{"formula": "rhombohedral GaAl2B2As5", "sg": "R3m", "xc": "GGA-PBEsol", "lowest optical-branch frequency at the BZ center (negative for an imaginary mode) [1/cm]": 49.79}
{"formula": "tetragonal RhCu3Al4", "sg": "P4/mmm", "xc": "SOGGA", "lowest optical-branch frequency at the BZ center (negative for an imaginary mode) [1/cm]": 96.69}
{"formula": "orthorhombic Nb5Ni", "sg": "Cmmm", "case": "under 15 GPa", "xc": "PET-MAD-S 1.6 (machine-learned potential)", "lowest optical-branch frequency at the BZ center (negative for an imaginary mode) [1/cm]": 121.4}
{"formula": "tetragonal CdSiN2", "sg": "I-42d", "case": "(001) plane strained biaxially by +2.4%", "xc": "r2SCAN+D4", "lowest optical-branch frequency at the BZ center (negative for an imaginary mode) [1/cm]": 121.8, "average high-frequency dielectric constant": 5.426, "isotropically averaged refractive index n(λ → ∞)": 2.329, "refractive index difference ne − no": -0.067}